Simulation summary

ωB97M-V/SMD//B3LYP-D4 run on first-order saddle point in the aqueous H3O⁺ acid hydrolysis of the Al-O bond of the AlF2(H2O)-OAl(OH)2(H2O) cluster modelling Al2O3, 3 further explicit waters, etchant at 1 mol/L, hydrolysis; at this point: Al-O breaks finished: Al-O Wiberg bond order (bond to the leaving group) = 0.07